1. rhombohedral Zn12InAl6 in R-3m, rhombohedral: r²SCAN magnitude of the Al quadrupole coupling constant 2.29 MHz, max. NQR freq. (Al) 0.616 MHz
2. monoclinic CsCrP2S7 in C2, monoclinic: r²SCAN magnitude of the Cr quadrupole coupling constant 2.23 MHz, max. NQR freq. (Cr) 1.14 MHz, P-site Vzz 3.06 ×10²¹ V/m², P quadrupolar asymmetry parameter ηQ 0.29